Computed values

r2SCAN+rVV10//rev-vdW-DF2 gives the reaction AlClI* → AlCl* + I* on Al/Ir-terminated IrAl(110) (remark: this method puts whole depositions too far uphill) a ΔE_rxn (species adsorbed separately) of -0.60 eV.

r2SCAN+rVV10 predicts that (0001)-oriented wurtzite Ga0.67Sc0.33N between short-circuited niobium-terminated NbN(111) electrodes (8 cation layers thick, ordered alloy with minority cations in zigzag chains, rock-salt NbN strained to match the film, abrupt interfaces, single domain) (remark: not checked against measurements) has a mean bulk cation–anion polar displacement along the out-of-plane direction of 0.58 Å.

r²SCAN predicts that Mg+Ti co-substituted rocksalt AlN (cation-site fractions: 16.7% Mg, 16.7% Ti) (zero stress, one Al32Mg8Ti8N48 special quasirandom structure (SQS)) (remark: the same calculation in r2SCAN+rVV10 missed its lab check) has a relative energy (wurtzite phase = 0) of 139.1 meV per formula unit.

rev-vdW-DF2 with HSE06 band edges predicts that an interstitial Na atom in zinc-blende GaAs [F-43m] (using elemental reference phases for the atomic chemical potentials) (remark: a lower state may be missing; not checked against measurements) has a formation energy (EF = Eg/2) of 0.77 eV and a preferred defect charge q with the electron chemical potential at mid-gap of 1 e.

r2SCAN+rVV10 with PBEsol's Born charges and ε∞ predicts that rutile TiO2 with 2 Al for Ti and 1 O vacancy in 8 formula units (lowest arrangement found, (101) film strained 50% of the way to the lattice of MoO2, space group P1, the ideal rutile cell's axes, single domain at 0 K and fixed strain) (remark: this method missed its lab check; the cell is polar, so this may be a frozen ferroelectric's response; undoped rutile TiO2 comes out much too soft) has an orientationally averaged static dielectric constant of 45.1, a zero-frequency dielectric constant for E ⊥ film plane of 62.0, an a-axis static dielectric constant of 26.9, a b-axis static dielectric constant of 29.1 and a static dielectric constant along c of 79.4.

rev-vdW-DF2 gives Zn(C2H5) on W(110) (remark: this method missed its lab check) an E_form (ref. Zn(s), CH4(g), H2(g)) of 0.71 eV.

HSE06 (relaxed in HSE06) predicts that self-trapped holes (a peroxide at charge +2) in amorphous In-Ga-Zn oxide (In:Ga:Zn = 4:1:1) (on atoms within a few Å of an O site at the top of the valence band, originally bonded to Zn at 1.92 Å, Zn at 1.92 Å, In at 2.04 Å) (remark: a learned potential made the glass; not checked against measurements, and a related check on crystals missed; one site in one model) has a trap depth Ec − Et (+2/0) of 1.30 eV and a trap level Et − Ev (+2/0) of 1.13 eV.

r2SCAN ΔSCF on r2SCAN+rVV10 geometries gives an O atom (in CH4AlO; bonded to H and Al; accepting an H bond from O) of the adsorbed product of the step O-AlMe2* + H2O → O-AlMe(OH)* + CH4 (earlier: AlMe3 monomer binds at O-H and loses Me as CH4) on hydroxylated α-Al2O3(0001), with 15.3 bridging OH per nm² (coverage 0.73 per nm²) (remark: not checked against measurements; the product may have lower forms) a shift in O 1s core ionisation energy relative to oxygen attached to 2 H in H2O gas of -4.64 eV, an initial-state component of the O 1s binding energy shift with respect to O coordinated by 2 H atoms in gaseous H2O of -2.36 eV and a final-state term of ΔBE(O 1s) vs. gas-phase H2O (reference O bonded to 2 H) of -2.28 eV.

HSE06-D3//r2SCAN+rVV10 predicts that SO2 on the 2×1 reconstructed Si(100) surface terminated by one H per dimer atom (molecular adsorption, coverage 0.85 nm⁻²) (remark: not checked against measurements; at best metastable, as a reacted form is lower in r2SCAN+rVV10) has an E_ads (negative for stable adsorption) of -0.29 eV.

r2SCAN+rVV10 predicts that CpH adsorbed on bare Ir(111) (molecular adsorption, coverage 0.98 nm⁻²) has a Bader charge on the adsorbate (net, positive for electron loss) of -0.13 e and a Φ(with adsorbate) − Φ(without adsorbate) of -1.00 eV.

LAK on r2SCAN geometries predicts that an O atom (bonded to 2 In and 1 Ga; to 3 In and 1 Ga without the defect; 3.08 Å from the defect) at an O vacancy holding one H (charge -1; as H on metal; the missing O was bonded to 4 In; nearest metals Ga at 1.6 Å, In at 2.2 Å, In at 2.3 Å, In at 2.6 Å and In at 3.7 Å) in amorphous ternary oxide containing indium and gallium in a mole ratio of 3 to 1 (remark: such values missed their lab check; a learned potential made the glass; it may ionize in a larger cell; metals trap two of the electrons, and in HSE06 such forms are almost never as stable as charge +1) has a ¹⁷O C_Q of 3.25 MHz.

r2SCAN+rVV10 gives a 3-atom Ti cluster on graphene (lowest form found, unreacted with the surface) (remark: this method missed its lab check) a cluster binding energy per atom vs. separated adatoms on the surface (positive = bound) of 1.12 eV, a ΔE for detaching one adatom to infinite separation on the surface of 1.86 eV, a ΔE per atom relative to bulk metal of 2.28 eV and an Eb/n relative to isolated gas-phase atoms (positive = bound) of 2.59 eV.